Relaxed structures from a DFT study of SiF4 adsorbed on bare β-Ga2O3(010)

They can include metastable forms and reference structures, such as a clean host or a free molecule. Learned potentials proposed many of the starting structures, and made any amorphous part.

A slab (F4Ga48O72Si), relaxed in r2SCAN+rVV10 with the first 40 atoms held:
125
Lattice="11.595 0 0 -2.9132 11.8541 0 0 0 25" pbc="T T F"
O 1.456 0.069 5.014
O 7.253 0.069 5.014
O 1.499 3.641 5.036
O 7.296 3.641 5.036
O 4.134 3.983 5
O 9.931 3.983 5
O -1.263 7.878 5.001
O 4.535 7.878 5.001
O 1.372 8.219 5.035
O 7.17 8.219 5.035
O 1.415 11.791 5.014
O 7.213 11.791 5.014
Ga 1.415 1.8 5.404
Ga 7.213 1.8 5.404
Ga -0.049 4.481 5.366
Ga 5.748 4.481 5.366
Ga 2.92 7.38 5.366
Ga 8.718 7.38 5.366
Ga 1.456 10.06 5.404
Ga 7.253 10.06 5.404
Ga 4.34 0.983 6.488
Ga 10.137 0.983 6.488
Ga 3.006 4.064 6.47
Ga 8.803 4.064 6.47
Ga -0.135 7.796 6.471
Ga 5.663 7.796 6.471
Ga -1.469 10.877 6.488
Ga 4.329 10.877 6.488
O 0.099 5.854 6.574
O 5.896 5.854 6.574
O 2.772 6.006 6.574
O 8.57 6.006 6.574
O 0.068 2.008 6.723
O 5.866 2.008 6.723
O 2.818 2.07 6.684
O 8.616 2.07 6.684
O 0.053 9.79 6.684
O 5.85 9.79 6.684
O 2.803 9.852 6.723
O 8.6 9.852 6.723
O 4.209 4.07 8.047
O 10.016 4.055 8.027
O 4.484 7.78 8.045
O 4.306 0.039 8.129
O 7.29 0.002 8.101
O 10.081 0.004 8.087
O 1.582 3.872 8.104
O 7.369 3.868 8.149
O -1.319 7.782 8.051
O 1.303 7.983 8.11
O 7.12 7.986 8.139
O -1.426 11.838 8.112
Ga 1.352 1.889 8.243
Ga 7.106 1.898 8.204
Ga 0.042 4.914 8.181
Ga 5.815 4.933 8.2
Ga 8.663 6.938 8.199
Ga 2.857 6.951 8.186
Ga 1.525 9.976 8.25
Ga 7.347 9.954 8.269
Ga 3.016 4.027 9.53
Ga 8.868 4.032 9.498
Ga -0.128 7.829 9.537
Ga 5.656 7.862 9.537
Ga 10.162 0.97 9.612
O 5.878 9.798 9.628
Ga 4.338 10.823 9.611
Ga 4.313 1.017 9.693
O 0.136 1.887 9.727
O 5.952 1.86 9.742
O 2.778 2.071 9.655
O 8.596 2.056 9.658
O 0.013 5.907 9.692
O 2.842 5.932 9.686
O 8.605 5.898 9.701
O 5.869 5.952 9.705
O 0.102 9.797 9.655
O 2.724 9.983 9.735
Ga -1.427 10.86 9.67
O 8.524 10.05 9.775
O 4.254 3.966 11.045
O -1.39 7.867 11.026
Ga 7.277 1.853 11.111
O 1.478 3.892 11.08
O 10.002 3.916 11.078
O 4.436 7.919 11.063
O 1.377 7.956 11.073
O 1.59 0.01 11.243
O 9.993 0.059 11.238
O 7.178 3.785 11.235
O 7.231 8.034 11.159
O 4.396 11.821 11.235
O 4.285 0.042 11.285
Ga 1.276 1.929 11.336
Ga -0.045 4.951 11.305
Ga 5.742 5.002 11.31
Ga 2.902 6.902 11.296
Ga 8.69 6.874 11.311
Ga 1.595 9.927 11.349
Ga 7.517 9.989 11.447
Ga 2.91 4.146 12.351
Ga 8.65 4.107 12.388
Ga -0.059 7.715 12.352
Ga 5.782 7.765 12.38
Ga 10.117 1.404 12.462
Ga 4.373 10.491 12.531
O 8.504 2.216 12.72
O 2.755 2.349 12.688
O 0.089 9.518 12.659
O 5.919 9.595 12.748
Ga -1.317 10.68 12.696
Ga 3.893 0.967 12.809
O 0.093 2.034 12.786
O 8.646 5.828 12.789
O 2.88 5.866 12.774
O -0.028 5.991 12.776
O 5.808 6.035 12.787
O 2.764 9.887 12.787
O 8.639 10.078 12.895
O 5.502 1.444 13.536
F -0.217 11.803 13.838
F 4.605 11.777 14.217
Si 6.401 0.982 14.745
F 7.223 2.135 15.402
F 5.633 0.216 15.868
